{"compound": "AlScMgTe4", "space_group": "I-4", "method": "GLLB-SC", "hole mass (harmonic mean over directions) [m_e]": 1.044}
{"compound": "Ru3Ta", "space_group": "Pm-3m", "system": "on the lattice of VRu3", "method": "PBEsol+DMFT", "largest lasting moment of a d shell in the paramagnet [μB]": 0.122, "largest instantaneous moment of a d shell [μB]": 1.527, "mass enhancement of the quasiparticles": 1.167}